First-principles data

Crystal  Space group  Case  Method  Remark  Result
trigonal InAlN2  No. 156  uniaxial strain ε = -1.6% along [1-100]  r²SCAN  without LO-TO splitting  top optical phonon 732 cm-1
monoclinic Hf2TaReS4Se4  No. 12  -  HISS  -  calculated band gap 0.00 eV